| crystal | system | theory | remark | result |
|---|---|---|---|---|
| TaS2 | sheet | LDA | doubtful: it includes the strain energy of another functional's geometry | formation energy -1.15 eV atom⁻¹ |
| ordered In₀.₅Ga₀.₅S | two-dimensional structure, bilayer, one layer rotated by 180°, S directly above In | HSE06 | - | calculated Eg 2.40 eV |